Computed values

r²SCAN predicts that LaAg2Zn3(10-11) surface (#191) has a surface energy of 1.1 J/m². r²SCAN+rVV10 gives the (100) surface of LiInTe2 (I-42d) (remark: perhaps lowered by a distortion) a surface energy of 0.5 J/m². r²SCAN predicts that NbMo3(1 0 1) surface (#71) has a surface energy of 3.3 J/m². r²SCAN+rVV10 gives the (010) surface of BiTaO4 (Pbcn) a surface energy of 0.7 J/m². r²SCAN predicts that Cu2BeGeS4(1 1 0) surface (#121) (remark: may be polar) has a surface energy of 0.6 J/m². r²SCAN predicts that TbNiGa(2 1 0) surface (#62) (no spin) has a surface energy of 1.4 J/m². r²SCAN+rVV10 gives the (13-3) surface of Mg2CdSe3 (Cc) a surface energy of 0.6 J/m². r²SCAN gives the (101) surface of La2CuInS5 (Pnma) a surface energy of 0.7 J/m².